First-principles data

| compound | space group | functional | HSE06 gap pressure coefficient ∂E<sub>g</sub>/∂p [meV per GPa] | dE_g/d(ln V) (HSE06) [eV] |
|---|---|---|---|---|
| cubic VCsN<sub>2</sub> | Fd-3m | HSE06, on r2SCAN's cells | 18.8 | -2.18 |
| rhombohedral ZrSrN<sub>2</sub> | R-3m | HSE06, on r2SCAN's cells | -8.1 | 1.31 |
| orthorhombic Nb<sub>2</sub>BiO<sub>6</sub>F | Imma | HSE06, on r2SCAN's cells | 16.8 | -2.27 |